DFT results

- monoclinic AuPtAgO2 (P2/m): r²SCAN (remark: the magnetic order is undecided) net magnetic moment 0.03 μB/atom